Simulation summary

Calculations on P substituting for Sb (site 2 of 4) in CdAl4Sb4S in Cm, no. 8 (1 in 12) with revPBE0 yield a computed widest DOS gap near the Fermi level EF of 2.170 eV and a computed E_LUMO − E_HOMO of 2.170 eV.
With MACE-MPA-0 (machine-learned potential), we obtain for InGa3Al4N2P6 in Cm, no. 8 a Hill shear modulus of 33.91 GPa, a Young's modulus (Voigt–Reuss–Hill average) of 89.53 GPa, a highest Gamma-point phonon wavenumber of the calculated cell of 523.0 cm^-1, a formation energy referenced to the P3m1 phases of In2Al2NP3 and Ga2Al2NP3 of 24.56 meV/atom, a ν_VRH of 0.320 and an empirical Vickers hardness estimate of 5.121 GPa.
Calculations on neutral interstitial Cu in TiCuSb in I4/mmm, no. 139 (30-atom cell) with DFT (PBEsol) yield an electronic density of states near the Fermi level (within about 0.4 eV) of 0.623 states/eV per atom.
With DFT-LDA, we obtain for RhGaO4 in I41md, no. 109 an electronic density of states near the Fermi level (within about 0.4 eV) of 0.522 states/eV per atom.
Calculations on a neutral vacant Ti site (site 4 of 5) in Ti5Al11 in P4mm, no. 99 (32-atom cell, Ti-rich) with DFT (PBEsol) yield a defect formation enthalpy ΔHf of 2.0 eV.
Calculations on the (11-20) La2AgIn3 surface in P3m1, no. 156 (4.9 Å film) with HSE06 hybrid DFT yield a workfunction of 3.7 eV.
Calculations on the (100) In2GaAl2As5 surface in C2, no. 5 (13.9 Å film) with optB88-vdW yield an ionization potential (IP) of 4.7 eV.
Calculations on Mn substituting for Al in B1 aluminum nitride (1 in 16) with LDA+U yield a net spin magnetization integrated over the cell of 4 Bohr magnetons and a largest on-site spin moment of 3.928 Bohr magnetons.